Simulation summary

Crystal & Symmetry & Case & Method & Remark & γ$_{surf}$ [J m⁻²] \\
\hline
(11$\bar{2}$0)-oriented rhombohedral SrZrPI surface & R3m, No. 160 & 8.1-Å-thick slab & PBEsol & - & 0.7 \\
(110)-oriented tetragonal MgY$_2$Sc surface & P4mm, No. 99 & 14.9-Å-thick slab & PET-OMat-S (machine-learned potential) & - & 0.9 \\
InGa3N2As2 & P3m1 & (11-20) surface, 5.4 Å film & TM & doubtful: it includes the strain energy of another functional's geometry & 0.3 \\
(001)-oriented orthorhombic ZrPtGa$_2$ surface & Pnma, No. 62 & 14.8-Å-thick slab & vdW-DF3-opt2 & doubtful: it includes the strain energy of another functional's geometry & 2.0 \\
(100)-oriented orthorhombic Y$_2$CuSe surface & Cmcm, No. 63 & 3.9-Å-thick slab & vdW-DF3-opt1 & doubtful: it includes the strain energy of another functional's geometry & 1.3 \\
(110)-oriented monoclinic SrCaAg surface & C2/m, No. 12 & 12.1-Å-thick slab & PBEsol & - & 0.6 \\
Sc2CuGa2 & P4/mbm & (100) surface, 6.4 Å film & PET-OMat-S (machine-learned potential) & - & 1.3 \\
(100)-oriented orthorhombic Hf$_2$B$_3$ surface & Cmcm, No. 63 & 3.4-Å-thick slab & PBEsol & - & 3.4 \\
(10$\bar{1}$0)-oriented hexagonal BaPdIn surface & P$\bar{6}$2m, No. 189 & 20.1-Å-thick slab & r2SCAN+D3(BJ) & doubtful: it includes the strain energy of another functional's geometry & 0.8 \\
(100)-oriented tetragonal Mg$_7$InSn$_2$ surface & I4/mmm, No. 139 & 7.2-Å-thick slab & r²SCAN & - & 0.7 \\
AlBAs2 & P-4m2 & (100) surface, 5.5 Å film & LDA & doubtful: it includes the strain energy of another functional's geometry & 1.1 \\
(11$\bar{2}$0)-oriented rhombohedral Co$_3$Zn surface & R$\bar{3}$m, No. 166 & 7.5-Å-thick slab & r²SCAN & - & 2.1 \\